First-principles data

crystal  system  functional  remark  result
hydroxylated α-cristobalite SiO2(101) with 4.9 single silanols per nm²  reaction O-HfCl3* + N2H4 → O-HfCl2(NHNH2)* + HCl (co-reactant's ligand exchange; following O-H* + HfCl4 → O-HfCl3* + HCl; the grafted Hf is bonded to one O and one OH of the surface), 1.63 nm² simulation cell  HSE06-D3(BJ)//r2SCAN+rVV10  r2SCAN+rVV10 missed its lab check on barriers; the saddle may be that of another motion  activation barrier (from the adsorbed state) 1.55 eV; transition-state energy (relative to the separated reactants) 0.16 eV; reverse barrier (from the adsorbed products) 0.02 eV; overall barrier (largest rise from any state to a later one, desorption included) 1.89 eV
H-terminated Si(100)-(2×1), one H per dimer atom  etch step (*Si)2(*SiH)SiH + HCl(g) → (*Si)2SiHCl + *SiH2 (HCl breaking the Si-Si dimer bond), in-plane supercell area: 1.18 nm2  r2SCAN+rVV10  this method missed its lab check on barriers  activation barrier (from the adsorbed state) 1.31 eV; transition-state energy (relative to the separated reactants) 1.18 eV; reverse barrier 2.12 eV; overall barrier (largest rise from any state to a later one) 1.31 eV